r²SCAN with spin–orbit coupling gives Co2ZnIn in Pmmm a magnetocrystalline anisotropy K of 0.035 MJ/m³ and a magneto-crystalline anisotropy energy E_MCA of 0.0062 meV per magnetic atom.

r²SCAN with spin–orbit coupling predicts that Ti2CoIr2CuIn2 in P-4m2 has a magnetocrystalline anisotropy K of -0.23 MJ/m³ and a magneto-crystalline anisotropy energy E_MCA of -0.17 meV per magnetic atom.

r²SCAN with spin–orbit coupling predicts that Cu3 Sb4 V2 in P63/mmc has a magnetocrystalline anisotropy K of -0.10 MJ/m³ and a magneto-crystalline anisotropy energy E_MCA of -0.054 meV per magnetic atom.

r²SCAN with spin–orbit coupling gives Au1 Fe1 Zn1 in P4/nmm a magnetocrystalline anisotropy K of 1.08 MJ/m³ and a magneto-crystalline anisotropy energy E_MCA of 0.29 meV per magnetic atom.

r²SCAN with spin–orbit coupling gives Gd2TeS2 in P-3m1 a magnetocrystalline anisotropy K of 0.077 MJ/m³ and a magneto-crystalline anisotropy energy E_MCA of 0.032 meV per magnetic atom.

r²SCAN with spin–orbit coupling gives La1 Ni10 Sr1 in Pmmm a magnetocrystalline anisotropy K of 0.56 MJ/m³, a magneto-crystalline anisotropy energy E_MCA of 0.059 meV per magnetic atom, an anisotropy field of 4.8 T, a dimensionless magnetic hardness (κ) of 2.85 and a theoretical limit of the magnetic energy product (BH)_max of 17 kJ/m³.

r²SCAN with spin–orbit coupling gives Al2 Mn1 Ti6 in P-62m a magnetocrystalline anisotropy K of -0.026 MJ/m³ and a magneto-crystalline anisotropy energy E_MCA of -0.024 meV per magnetic atom.

r²SCAN with spin–orbit coupling gives Ge2 Mn6 N1 in P-4m2 a magnetocrystalline anisotropy K of -0.36 MJ/m³ and a magneto-crystalline anisotropy energy E_MCA of -0.046 meV per magnetic atom.